First-principles data

With DFT-r2SCAN, we obtain for magnesium cyanamide (Pnma, #62) a lowest optical-branch frequency at the BZ center (negative for an imaginary mode) of 113.0 cm-1, an average κL at 300 K of 13.13 W/m-K and an average lattice thermal conductivity of the isotopically pure crystal at 300 K of 13.58 W/m-K. With DFT-PBEsol, we obtain for Mo4ZnSiC2 (P-6m2, #187) a lowest optical-branch frequency at the BZ center (negative for an imaginary mode) of 86.71 cm-1, an e-ph resistivity at 300 K (I ∥ ab) of 28.53 μΩ cm, a ρph(300 K) along c of 203.2 μΩ cm, an electron-phonon interaction constant lambda of 0.800 and an electronic MFP λe (T = 300 K) of 3.189 nm.